- unpassivated (001) face of β-Mo<sub>2</sub>N, ordered monolayer of the thiol C12H26S (R-SH → RS* + ½ H2, R = dodecyl), 3.69 molecules/nm², 2 per cell: BEEF-vdW on rev-vdW-DF2 geometries (remark: not checked against measurements; r2SCAN+rVV10's magnetism here may be an artefact; the uncoated surface has a lower, rebuilt form) reaction energy per molecule relative to the uncoated surface and gas-phase molecules (negative = favorable) -2.53 eV
- clean Al(111) single-crystal surface, ordered monolayer of the sulfonic acid C18H38O3S (R-SO3H → RSO3* + ½ H2, R = octadecyl), 3.63 molecules/nm², 1 per cell: r2SCAN+rVV10 on rev-vdW-DF2 geometries (remark: not checked against measurements; a thicker slab binds a little more weakly) reaction energy per molecule relative to the uncoated surface and gas-phase molecules (negative = favorable) -3.59 eV
- pristine m-ZrO<sub>2</sub>(-111), ordered monolayer of the phosphonic acid C7H9O3P (R-PO(OH)2 → RPO3H* + H*, R = benzyl, H* on a surface anion), 4.51 molecules/nm², 2 per cell: rev-vdW-DF2 (remark: not checked against measurements; a proton has passed between the heads, so the equation gives their average form) reaction energy per molecule relative to the uncoated surface and gas-phase molecules (negative = favorable) -2.80 eV, area-normalized reaction energy with respect to the uncoated substrate and the vapor (negative values favorable) -12.6 eV/nm²
- clean Au(111) single-crystal surface, ordered monolayer of the alcohol C18H38O (R-OH → RO* + ½ H2, R = octadecyl), 4.58 molecules/nm², 1 per cell: optB88-vdW on rev-vdW-DF2 geometries (remark: not checked against measurements; without the herringbone reconstruction) reaction energy per molecule relative to the uncoated surface and gas-phase molecules (negative = favorable) -1.32 eV
- bare α-Al2O3(1-102), ordered monolayer of the carboxylic acid C13H26O2 (R-COOH → RCOO* + H*, R = dodecyl, H* on a surface anion), 2.74 molecules per nm², 2 per cell: optB88-vdW on rev-vdW-DF2 geometries (remark: not checked against measurements) reaction energy per molecule relative to the uncoated surface and gas-phase molecules (negative = favorable) -4.31 eV
- bare θ-TaN(0001), ending in Ta, ordered monolayer of the thiol C10H5F17S (R-SH → RS* + ½ H2, R = 1H,1H,2H,2H-perfluorodecyl), 3.84 molecules per nm², 2 per cell: optB88-vdW on rev-vdW-DF2 geometries (remark: not checked against measurements; the uncoated surface has a lower, rebuilt form) reaction energy per molecule relative to the uncoated surface and gas-phase molecules (negative = favorable) -4.05 eV
- bare wurtzite ZnO(10-10), ordered monolayer of the amine C18H39N (R-NH2 → RNH2*, R = octadecyl), 2.98 molecules/nm², 1 per cell: optB88-vdW on rev-vdW-DF2 geometries (remark: not checked against measurements) reaction energy per molecule relative to the uncoated surface and gas-phase molecules (negative = favorable) -3.58 eV